DFT results

Hg3Zn2Se2Te3 (Imm2) | Stillinger-Weber (force field) | V/N: 28.9 Å³/atom